Relaxed structures from a DFT study of Ti on Al's site next to interstitial H in AlN (P63mc)

They can include metastable forms, forms that only their symmetry keeps from distorting, and reference structures, such as a clean host or a free molecule. Many lattices were held, and may come from another functional. Learned potentials proposed many of the starting structures, and made any amorphous part.

A supercell with the defect (79 Al, 1 H, 80 N and 1 Ti atoms), relaxed in r2SCAN:
161
Lattice="-12.4285 0 0 6.2142 -5.3817 9.9579 -1.5536 13.4542 0" pbc="T T T"
Al -12.436 1.803 0.003
Al -9.314 1.803 0.002
Al -10.873 4.479 0
Al -7.766 4.493 -0.001
Al -4.659 4.493 -0.001
Al -1.558 4.483 -0.001
Al -9.329 7.184 0.001
Al -6.214 7.181 0.001
Al -3.099 7.186 0.001
Al -10.949 9.884 0.027
Al -7.78 9.864 0
Al -4.649 9.865 0
Al -1.479 9.884 0.027
Al -6.215 12.559 0.001
H -12.428 10.816 0.601
N -7.77 -0.901 1.894
N -4.661 -0.898 1.9
N -1.552 -0.899 1.896
N -9.318 1.8 1.899
N -6.214 1.789 1.897
N -3.107 1.791 1.897
N -0.005 1.801 1.902
N -10.876 4.481 1.899
N -7.765 4.484 1.899
N -4.661 4.482 1.899
N -1.555 4.483 1.898
N -9.319 7.168 1.904
N -6.214 7.175 1.903
N -3.11 7.169 1.904
N 0 7.172 1.896
N -10.854 9.846 1.941
N -1.576 9.847 1.941
N -7.764 9.865 1.901
N -4.664 9.866 1.902
N -10.875 -0.865 1.955
Al -10.875 0.934 2.504
Al -7.769 0.896 2.488
Al -4.659 0.895 2.488
Al -1.554 0.897 2.492
Al -9.32 3.593 2.488
Al -6.214 3.584 2.483
Al -3.106 3.585 2.486
Al -0.004 3.594 2.492
Al -10.877 6.276 2.486
Al -7.766 6.276 2.488
Al -4.662 6.275 2.488
Al -1.553 6.276 2.486
Al -9.308 8.959 2.496
Al -6.214 8.97 2.488
Al -3.121 8.96 2.496
Al -0.001 8.963 2.505
Al -10.862 11.642 2.513
Al -1.567 11.643 2.514
Al -7.766 11.656 2.49
Al -4.662 11.657 2.491
N -9.32 -1.792 4.402
N -6.214 -1.794 4.39
N -3.106 -1.794 4.391
N -0.002 -1.791 4.403
N -7.771 0.894 4.385
N -4.657 0.894 4.385
N -1.553 0.897 4.391
N 1.554 0.908 4.399
N -9.323 3.587 4.384
N -6.214 3.58 4.38
N -3.104 3.584 4.383
N -0.001 3.589 4.392
N -7.767 6.278 4.392
N -4.66 6.277 4.392
N -1.551 6.275 4.384
N 1.55 6.274 4.385
N -9.316 8.969 4.395
N -6.214 8.97 4.392
N -3.113 8.969 4.395
N -0.001 8.966 4.401
Al -7.766 -0.896 4.985
Al -4.66 -0.898 4.979
Al -1.557 -0.894 4.987
Al 1.553 -0.89 4.982
Al -9.318 1.798 4.986
Al -6.214 1.785 4.969
Al -3.108 1.794 4.981
Al -0.003 1.798 4.986
Al -7.767 4.476 4.966
Al -4.66 4.475 4.965
Al -1.556 4.483 4.981
Al 1.555 4.483 4.982
Al -9.329 7.177 4.966
Al -6.214 7.177 4.973
Al -3.099 7.177 4.965
Al 0 7.171 4.98
Al -7.767 9.866 4.981
Al -4.661 9.866 4.982
Al -1.556 9.864 4.981
Al 1.555 9.863 4.98
N -6.215 -3.59 6.881
N -3.107 -3.589 6.882
N 0.001 -3.584 6.88
N 3.105 -3.586 6.879
N -7.768 -0.901 6.88
N -4.66 -0.903 6.878
N -1.555 -0.894 6.883
N 1.553 -0.892 6.881
N -6.214 1.775 6.859
N -3.109 1.795 6.881
N -0.002 1.795 6.883
N 3.11 1.797 6.883
N -7.766 4.476 6.856
N -4.662 4.475 6.856
N -1.558 4.482 6.882
N 1.557 4.482 6.883
N -9.339 7.183 6.857
N -6.214 7.172 6.888
N -3.089 7.183 6.856
N 0 7.175 6.877
Al -6.214 3.567 7.444
Al -7.796 6.272 7.401
Al -4.632 6.271 7.4
Al -6.215 -1.794 7.47
Al -3.107 -1.794 7.472
Al 0.001 -1.789 7.469
Al 3.105 -1.792 7.468
Al -7.767 0.894 7.469
Al -4.661 0.892 7.467
Al -1.556 0.901 7.474
Al 1.555 0.903 7.472
Al -3.116 3.589 7.483
Al -0.001 3.589 7.474
Al 3.116 3.59 7.484
Al -1.549 6.277 7.465
Al 1.548 6.277 7.466
Al -6.214 8.975 7.469
Al -3.103 8.971 7.463
Al -0.001 8.969 7.466
Al 3.103 8.971 7.464
N -6.214 3.515 9.315
N -7.876 6.28 9.283
N -4.552 6.28 9.282
N -4.661 -4.455 9.372
N -1.546 -4.475 9.365
N 1.553 -4.483 9.367
N 4.654 -4.475 9.366
N -6.218 -1.79 9.369
N -3.101 -1.79 9.37
N 0.002 -1.786 9.369
N 3.103 -1.792 9.368
N -4.655 0.883 9.367
N -1.555 0.905 9.372
N 1.556 0.905 9.371
N 4.655 0.886 9.367
N -3.132 3.599 9.383
N 0 3.592 9.372
N 3.133 3.6 9.383
N -1.538 6.279 9.365
N 1.538 6.279 9.365
Al -6.214 1.77 9.949
Ti -6.213 7.034 9.937
Al 0.005 -3.578 9.955
Al 3.101 -3.581 9.956
Al -3.062 7.193 9.953
Al 3.062 7.193 9.954
